First-principles data

orthorhombic IrPdB in Fdd2 was studied in r2SCAN, where its colour parameter L* equals 76, its color coordinate a* equals 1, its CIE 1976 b* coordinate equals 1 and its metric chroma C*_ab equals 1.
Au4In3Sn in I4/mmm was studied in r2SCAN, where its colour parameter L* equals 94, its color coordinate a* equals -1, its CIE 1976 b* coordinate equals -1 and its metric chroma C*_ab equals 1.
Within r2SCAN, GdAu2In in Fm-3m is found to have a colour parameter L* of 85, a color coordinate a* of -6, a CIE 1976 b* coordinate of 16 and a metric chroma C*_ab of 17.
LiPtBe4 in F-43m was studied in r2SCAN, where its colour parameter L* equals 66, its color coordinate a* equals 0.00, its CIE 1976 b* coordinate equals -5 and its metric chroma C*_ab equals 5.
Within r2SCAN, Y3NiAg2In3 in P-62m is found to have a colour parameter L* of 77, a color coordinate a* of 3, a CIE 1976 b* coordinate of 6 and a metric chroma C*_ab of 7.
Within r2SCAN, tetragonal Ba₄Nb₄O₁₁ in P4/mmm is found to have a colour parameter L* of 61, a color coordinate a* of 17, a CIE 1976 b* coordinate of 27 and a metric chroma C*_ab of 32.
Within r2SCAN, Zr2Ta2Ru in I4/mmm is found to have a colour parameter L* of 80, a color coordinate a* of -2, a CIE 1976 b* coordinate of 3 and a metric chroma C*_ab of 4.
CaRh6In5 in Cmmm was studied in r2SCAN, where its colour parameter L* equals 77, its color coordinate a* equals 0.00, its CIE 1976 b* coordinate equals 4 and its metric chroma C*_ab equals 4.
orthorhombic RuZnP in Pnma was studied in r2SCAN, where its colour parameter L* equals 74, its color coordinate a* equals -3, its CIE 1976 b* coordinate equals 0.00 and its metric chroma C*_ab equals 3.
Within r2SCAN, WIr2 in Cmcm is found to have a colour parameter L* of 82, a color coordinate a* of 2, a CIE 1976 b* coordinate of -2 and a metric chroma C*_ab of 3.
Within r2SCAN, orthorhombic ScPdGa₂ in Cmcm is found to have a colour parameter L* of 77, a color coordinate a* of 0.00, a CIE 1976 b* coordinate of 2 and a metric chroma C*_ab of 2.
cubic MgCuAgAl in F4̄3m was studied in r2SCAN, where its colour parameter L* equals 84, its color coordinate a* equals 0.00, its CIE 1976 b* coordinate equals -8 and its metric chroma C*_ab equals 8.
Within r2SCAN, trigonal NaCaNi in P3̄m1 is found to have a colour parameter L* of 75, a color coordinate a* of 4, a CIE 1976 b* coordinate of 5 and a metric chroma C*_ab of 7.
Within r2SCAN, LaYAl4 in F-43m is found to have a colour parameter L* of 83, a color coordinate a* of -3, a CIE 1976 b* coordinate of 3 and a metric chroma C*_ab of 4.
tetragonal CaNiCN in P4/nmm was studied in r2SCAN, where its colour parameter L* equals 64, its color coordinate a* equals -1, its CIE 1976 b* coordinate equals -1 and its metric chroma C*_ab equals 1.
Within r2SCAN, rhombohedral KPtF₆ in R3̄ is found to have a colour parameter L* of 44, a color coordinate a* of -12, a CIE 1976 b* coordinate of 11 and a metric chroma C*_ab of 16.
Within r2SCAN+rVV10, monoclinic AuTe₂F in Cm is found to have a colour parameter L* of 73, a color coordinate a* of -2, a CIE 1976 b* coordinate of -1 and a metric chroma C*_ab of 2.
cubic ordered Cu₂In₀.₅Al₀.₅ in F4̄3m was studied in r2SCAN, where its colour parameter L* equals 89, its color coordinate a* equals 1, its CIE 1976 b* coordinate equals 3 and its metric chroma C*_ab equals 3.
Within r2SCAN, Ni3As in Cmcm is found to have a colour parameter L* of 81, a color coordinate a* of -1, a CIE 1976 b* coordinate of 7 and a metric chroma C*_ab of 7.
Within r2SCAN, tetragonal Ag₂CdGeO₄ in I4̄ is found to have a colour parameter L* of 48, a color coordinate a* of 0.00, a CIE 1976 b* coordinate of -1 and a metric chroma C*_ab of 1.
Within r2SCAN, tetragonal Mg₂PtBi in P4/mmm is found to have a colour parameter L* of 91, a color coordinate a* of -3, a CIE 1976 b* coordinate of 9 and a metric chroma C*_ab of 9.
Within r2SCAN, orthorhombic CoPd₄Au in Pmmm is found to have a colour parameter L* of 85, a color coordinate a* of 1, a CIE 1976 b* coordinate of 5 and a metric chroma C*_ab of 5.
WNi2Ir in Pmmn was studied in r2SCAN, where its colour parameter L* equals 83, its color coordinate a* equals -1, its CIE 1976 b* coordinate equals -1 and its metric chroma C*_ab equals 1.
Within r2SCAN+rVV10, orthorhombic CsHgPo in Immm is found to have a colour parameter L* of 60, a color coordinate a* of 4, a CIE 1976 b* coordinate of -6 and a metric chroma C*_ab of 7.
Within r2SCAN, hexagonal ScNi₂Cu₃ in P6/mmm is found to have a colour parameter L* of 80, a color coordinate a* of 1, a CIE 1976 b* coordinate of -1 and a metric chroma C*_ab of 1.
hexagonal TaCoGa in P6̄2m was studied in r2SCAN, where its colour parameter L* equals 79, its color coordinate a* equals 0.00, its CIE 1976 b* coordinate equals 1 and its metric chroma C*_ab equals 1.
LaY2Ga4 in Immm was studied in r2SCAN, where its colour parameter L* equals 71, its color coordinate a* equals 6, its CIE 1976 b* coordinate equals 1 and its metric chroma C*_ab equals 6.
orthorhombic TiNb₆Rh in Cmmm was studied in r2SCAN, where its colour parameter L* equals 84, its color coordinate a* equals -1, its CIE 1976 b* coordinate equals 6 and its metric chroma C*_ab equals 6.
orthorhombic Ba₃Pd₂Al₉ in Immm was studied in r2SCAN, where its colour parameter L* equals 79, its color coordinate a* equals 0.00, its CIE 1976 b* coordinate equals 0.00 and its metric chroma C*_ab equals 0.00.
Within r2SCAN, monoclinic ordered SrAg₃In₀.₅Ga₀.₅ in C2/m is found to have a colour parameter L* of 87, a color coordinate a* of -2, a CIE 1976 b* coordinate of 2 and a metric chroma C*_ab of 3.
orthorhombic Hf₂Zr₃Rh in Cmmm was studied in r2SCAN, where its colour parameter L* equals 80, its color coordinate a* equals 2, its CIE 1976 b* coordinate equals 3 and its metric chroma C*_ab equals 4.
tetragonal Sc₂HfGa₉ in P4/mmm was studied in r2SCAN, where its colour parameter L* equals 84, its color coordinate a* equals -1, its CIE 1976 b* coordinate equals -2 and its metric chroma C*_ab equals 2.